{"compound": "amorphous SiO2 surface bearing 4.1 OH groups per nm²", "system": "SiH2I2 adsorbed, 1.45 nm² periodic slab model", "method": "r2SCAN+rVV10", "remark": "one patch of a glass that a learned potential made; the slab has a lower form", "adsorption-induced dipole moment per cell, positive if its positive end points away from the surface [e Å]": -0.06, "vibrational zero-point term in the adsorption energy [eV]": 0.01, "entropy of adsorption in the harmonic approximation at 250 °C and 1 bar [J/(mol K)]": -168}
{"compound": "CH3O adlayer on the Si-terminated Mo5Si3 (110) facet", "system": "periodic surface cell of 1.01 square nanometres", "method": "rev-vdW-DF2", "remark": "the surface itself rearranges; may be far too high, as forms that rebuild the surface were set aside", "work function at an adsorbate density of 12.9 nm⁻² [eV]": 2.44, "average Bader charge per adsorbate at a coverage of 12.9 nm⁻² [e]": -0.79}
{"compound": "amorphous indium gallium zinc oxide with an atomic ratio of In:Ga:Zn = 1:1:4", "system": "O atom (bonded to 4 Zn; 2.95 Å from the defect) at interstitial H (charge -1; as a hydroxyl; nearest metals Zn at 2.5 Å, Zn at 2.5 Å, Zn at 2.5 Å, Zn at 2.6 Å and Zn at 3.1 Å)", "method": "r²SCAN", "remark": "such values missed their lab check; a learned potential made the glass; metals trap two of the electrons, and in HSE06 such forms are almost never as stable as charge +1; the sign means little, as η is near 1", "¹⁷O C_Q [MHz]": 3.29, "quadrupolar asymmetry parameter η_Q": 0.94}
{"compound": "amorphous Al2O3 with a surface F density of 7.2 nm⁻²", "system": "reaction F* + MoOCl4 → MoOFCl4* (bound by one of its O in the place of that F), 1.11 nm² periodic slab model", "method": "optB88-vdW//r2SCAN+rVV10", "remark": "r2SCAN+rVV10 missed its lab check on barriers; includes a rearrangement of the surface; one patch of a glass that a learned potential made; the slab has a lower form", "reaction barrier from the adsorbed state [eV]": 1.04}
{"compound": "gaseous NbO", "system": "name: niobium monoxide", "method": "r2SCAN-D4//ωB97X-D3(BJ)", "remark": "not checked against measurements", "vertical IE [eV]": 7.48, "EA_v [eV]": 0.84, "adiabatic electron affinity E_ea [eV]": 0.87, "VDE (anion) [eV]": 0.87}
{"compound": "the aqueous cleavage of the Ga-P bond of Ga(OH)2(H2O)-PH2 (a cluster model of GaP) by OH⁻", "system": "4 further explicit waters, etchant at 1 mol/L, hydrolysis", "method": "ωB97M-V/SMD//B3LYP-D4", "remark": "this method missed its lab check; includes the metal's uptake of water; the metal may hold too few waters", "G(reactant complex) − G(separated reactants) at 25 °C [kJ/mol]": -55.3, "Gibbs energy of the intermediate relative to the separated reactants (with the bond broken and no new group other than water on the metal, 25 °C) [kJ/mol]": 21.7, "ΔG_PC relative to isolated reactants (T = 25 °C) [kJ/mol]": -62.6}
{"compound": "α-AlF3(01-12) at its fivefold site", "system": "ligand transfer F* + HCOOH → HCOO* + HF, which hands HCOO to a top Al atom (originally bonded to 5 F), 1.92 nm² cell", "method": "rev-vdW-DF2//r2SCAN+rVV10", "remark": "r2SCAN+rVV10 missed its lab check on barriers; a lower path may exist", "energy barrier from the adsorbed state [eV]": 1.66, "TS energy relative to separated reactants [eV]": -0.23, "reverse barrier from the adsorbed products [eV]": 1.57}
{"compound": "clean W(110) surface", "system": "reaction HfCp(NMe2)3 → C11H22HfN3* + H* (by C-H scission; HfCp(NMe2)3 = (cyclopentadienyl)tris(dimethylamido)hafnium) at a full inhibitor layer of 3-hexyne (bound by hexyne → C6H9* + ½ H2; 3.4 per nm²), 1.48 nm² periodic slab, gas held at 10 Pa", "method": "transition-state theory on rev-vdW-DF2//r2SCAN+rVV10", "remark": "not checked against measurements; a product has no bond to the surface, and might desorb; with estimated vibrations", "log10 of the reverse rate constant in s⁻¹ at 250 °C": -2.6}
{"compound": "amorphous Si3N4 with surface densities of 4.3 NH2 and 4.3 NH per nm²", "system": "reaction N-H* + HfCl4 → N-HfCl3* + HCl at a full inhibitor layer of butyltrihydroxysilane (bound by Si(nBu)(OH)3 + NH2* → SiC4H11O3* + NH3; 3.4 per nm²), less one molecule per cell,, 1.16 nm² periodic slab model", "method": "r2SCAN+rVV10", "remark": "an unconfirmed saddle; one patch of a glass that a learned potential made; the reference layer relaxed to a lower form; the slab has a lower form", "Bader charge on the reacting H atom in the transition state [e]": 0.35, "Bader charge on the reacting Hf atom in the transition state [e]": 2.60, "Bader charge on the reacting Cl atom in the transition state [e]": -0.37}
{"compound": "gaseous SiF(OH)2", "system": "name: fluorodihydroxosilicon", "method": "ωB97X-D3(BJ)", "interatomic distance d(Si-F) [Å]": 1.600, "r(Si-O) (center to ligand) [Å]": 1.644, "narrowest F–Si–O angle [degrees]": 106, "max. bond angle F-Si-O [degrees]": 111, "O–Si–O interatomic angle [degrees]": 108}
{"compound": "the Σ59 (553)[1-10] symmetric tilt grain boundary in diamond-cubic Si", "method": "r²SCAN", "remark": "may depend on the cell's size", "shortest Si–Si interatomic distance [Å]": 2.29}
{"compound": "K2Au3", "space_group": "Immm", "system": "r2SCAN structure, axes a < b < c", "method": "LAK", "ballistic-limit conductance per cross-sectional area, current crossing the (001) plane [×10¹⁵ S/m²]": 0.132, "ballistic-limit conductance per cross-sectional area, current crossing the (100) plane [×10¹⁵ S/m²]": 0.283, "ballistic-limit conductance per cross-sectional area, current crossing the (010) plane [×10¹⁵ S/m²]": 0.293, "ballistic-limit conductance per cross-sectional area, current crossing the (110) plane [×10¹⁵ S/m²]": 0.332, "ballistic-limit conductance per cross-sectional area, current crossing the (101) plane [×10¹⁵ S/m²]": 0.273, "ballistic-limit conductance per cross-sectional area, current crossing the (011) plane [×10¹⁵ S/m²]": 0.276}
{"compound": "pristine monoclinic HfO2(-111)", "system": "reaction Hf* + 2 BCl3(g) → [2 B in Hf's place, with 2 Cl adsorbed]* + HfCl4(g) at a top Hf atom (originally bonded to 6 O), in-plane supercell area: 1.31 nm2", "method": "HSE06-D3(BJ)//r2SCAN+rVV10", "remark": "not checked against measurements", "conversion energy ΔE_conv [eV]": -4.79}
{"compound": "cubic aluminium", "space_group": "Fm-3m", "system": "W_Al + O_i defect complex, supercell of 108 sites, d_pair = 5.23 Å, no host neighbors in common, CN(O–Al) = 4", "method": "r²SCAN", "excess relaxation volume of the pair over the two separated defects combined [Å³]": 0.4, "largest shift in position of any host atom [Å]": 0.15, "partial charge on tungsten from Bader analysis [e]": -4.05, "d_min(W-Al) [Å]": 2.76, "off-center displacement of W [Å]": 0.02, "partial charge on oxygen from Bader analysis [e]": -1.86}
{"compound": "gaseous SnMe3(OH)⁻", "system": "doublet, anion of: hydroxotrimethyltin", "method": "ωB97X-D3(BJ)", "remark": "the ion is at best metastable", "Hirshfeld spin pop. per CH3 ligand (max)": 0.22, "Hirshfeld spin population on the hydroxo ligand": 0.20}
{"compound": "CCHCHCHCHC(ads) → CCHCHCCHC(ads) + H(ads) on the Ru(0001) surface", "method": "optB88-vdW//rev-vdW-DF2", "remark": "the same calculation in rev-vdW-DF2 missed its lab check", "transition-state energy relative to the adsorbed reactant [eV]": 0.61}
{"compound": "Mg substituting for Cu in amorphous Cu50Ta50", "system": "site-averaged", "method": "RPBE on r2SCAN geometries", "remark": "not checked against measurements; a learned potential made the glass; only 2 sites gave a value", "substitution energy with bulk Mg and bulk Cu as reference states [eV]": 0.73}
{"compound": "monolayer InSe on a polar monolayer of α-In2Se3-type Ga2Te3", "system": "1×1 on 1×1 cells, the polar layer strained to fit, the polar layer's dipole towards InSe, which lies on its fourfold side", "method": "HSE06 on r2SCAN+rVV10 geometries", "remark": "not checked against measurements", "conduction-band offset (CBO) of InSe with respect to the polar layer [eV]": -0.169, "energy of the InSe conduction band bottom minus the vacuum energy under the polar layer [eV]": -4.955}
{"compound": "polar Pca2₁ phase of ZrO2 with 6.25 cat.% Ti", "system": "(111) film, biaxial strain ε = -3%, one Zr30Ti2O64 quasirandom cell, lowest-lying unconstrained +P to −P path found, 32 f.u.", "method": "HSE06 on r2SCAN+rVV10 geometries", "remark": "not checked against measurements; the path passes a structure below both polar states", "ferroelectric switching barrier [meV per formula unit]": 17.5}
{"compound": "a shorted capacitor of polar (Pca21) ZrO2 (001) between Ag(111) electrodes", "system": "8 cation planes thick, fcc Ag strained to fit the film, abrupt single-domain model, polarization counted from cubic fluorite, planes counted from the interface that the polarization points away from", "method": "r2SCAN+rVV10", "remark": "not checked against measurements; the electrode is strained by up to 5.3%", "mean net Bader charge on the cations of cation layer 1 [e]": 2.60, "mean net Bader charge on the cations of cation layer 2 [e]": 2.67, "mean net Bader charge on the cations of cation layer 3 [e]": 2.68, "mean net Bader charge on the cations of cation layer 4 [e]": 2.68, "mean net Bader charge on the cations of cation layer 5 [e]": 2.68, "mean net Bader charge on the cations of cation layer 6 [e]": 2.69}
{"compound": "gas-phase reaction Mg(NEtMe)2 → MgH(NEtMe) + MeN=CHMe", "method": "r2SCAN-D4//PBE0-D3(BJ)", "remark": "not checked against measurements; the saddle lies below the separated products", "ΔH^‡(298 K), single step [kJ/mol]": 104.2}
{"compound": "Σ7 (321)[-111] symmetric tilt grain boundary in fcc Ir", "method": "r²SCAN", "minimum Ir–Ir separation [Å]": 2.52}
{"compound": "tetragonal LaIr2B2C", "space_group": "I4/mmm", "system": "relaxed using the r2SCAN functional", "method": "LAK + Boltzmann transport with a constant relaxation time", "remark": "the same calculation in r2SCAN missed its lab check on Hall coefficients for a constant mean free path", "weak-field ordinary Hall coefficient at 295 K with the magnetic field along the a axis [×10⁻¹⁰ m³/C]": 3.45, "low-field ordinary Hall coefficient R_H at 295 K for B ∥ c [×10⁻¹⁰ m³/C]": 1.06, "directionally averaged low-field Hall coefficient R_0 at T = 295 K [×10⁻¹⁰ m³/C]": 2.65}
{"compound": "amorphous InGaZnO4 of low density (5.53 g/cm³)", "system": "O atom (bonded to 2 In and 1 Zn; to 3 In and 1 Zn without the defect; 3.89 Å from the defect) at an O vacancy (charge +2; the missing O was bonded to 2 In, 1 Ga and 1 Zn; nearest metals Ga at 2.0 Å, Zn at 2.0 Å, In at 2.2 Å, In at 2.7 Å and In at 2.8 Å)", "method": "r²SCAN", "remark": "not checked against measurements; a learned potential made the glass; without the cell's charged background, about 0.2 eV higher per unit of positive charge; with the core hole its sign may differ", "O 1s binding energy shift in the initial-state approximation, relative to the O mean in the pristine film [eV]": 0.26, "initial-state ΔBE(O 1s) vs. the same atom without the defect [eV]": 0.01}
{"compound": "molybdenum (111) surface with adsorbed C6H6", "system": "periodic surface cell of 1.55 square nanometres", "method": "rev-vdW-DF2", "work function at an adsorbate density of 2.6 nm⁻² [eV]": 3.49, "average Bader charge per adsorbate at a coverage of 2.6 nm⁻² [e]": -0.95}
{"compound": "polar orthorhombic (Pca21) HfO2 with Er on 12.5% of the cation sites and compensating vacancies on 3.12% of the O sites", "system": "stress-free, one quasi-random Hf28Er4O62 cell, single domain, axis 1 the long one and 3 along the polarization as counted from fluorite", "method": "LDA", "remark": "not checked against measurements", "second-order elastic constant C44 [GPa]": 76, "second-order elastic constant C55 [GPa]": 67, "second-order elastic constant C66 [GPa]": 105}
{"compound": "a-In-Zn-O (cation ratio In:Zn = 1:3)", "system": "O atom (bonded to 3 In and 1 Zn; 3.86 Å from the defect) at an O vacancy holding two H (charge 0; as two H on metals; the missing O was bonded to 3 In and 1 Zn; nearest metals In at 2.1 Å, Zn at 2.1 Å, In at 2.2 Å, In at 2.6 Å and Zn at 2.9 Å)", "method": "r²SCAN", "remark": "such values missed their lab check; a learned potential made the glass", "¹⁷O C_Q [MHz]": -4.04, "quadrupolar asymmetry parameter η_Q": 0.75}
{"compound": "Mo substituting for Ru in amorphous Ru50Zr50", "system": "site-averaged", "method": "PBEsol on r2SCAN geometries", "remark": "not checked against measurements; a learned potential made the glass; sites were chosen for an easy hop of the host's atom", "E_m into a neighbouring V_Ru [eV]": 1.12}
{"compound": "dissociation of H from adsorbed AlH3(N(CH3)3), leaving AlH2(N(CH3)3)* with H* also adsorbed, on the Al-terminated (110) facet of Al3Ta", "method": "rev-vdW-DF2", "remark": "the saddle is mainly another motion than the bond's breaking", "aluminum-hydrogen distance in the activated complex (bond being broken) [Å]": 2.75, "modulus of the imaginary harmonic frequency of the transition structure on a rigid slab [cm-1]": 94, "Bader charge on the adsorbate in the transition state (net) [e]": -1.06, "E_ZPE(TS) − E_ZPE(IS) [eV]": -0.03}
{"compound": "AlH2(N(CH3)2) adsorbed on Al-terminated γ-TiAl(110)", "method": "rev-vdW-DF2", "longest Al–H bond in the adsorbed species [Å]": 1.80}
{"compound": "gas-phase reaction HfI4 + HF → HfFI3 + HI", "method": "ωB97M-V//PBE0-D3(BJ)", "ΔH_298K for the reaction [kJ/mol]": -41.2, "Gibbs free energy of reaction at 298 K and 1 bar [kJ/mol]": -48, "Gibbs free energy of reaction at 500 K and 1 bar [kJ/mol]": -54, "Gibbs free energy of reaction at 700 K and 1 bar [kJ/mol]": -61}
{"compound": "gas-phase dissociation Sn(SiH3)3⁺ → Sn(SiH3)2⁺ (rearranged) + SiH3", "method": "ωB97M-V//ωB97X-D3(BJ)", "remark": "not checked against measurements", "E_diss at 0 K [eV]": 2.61}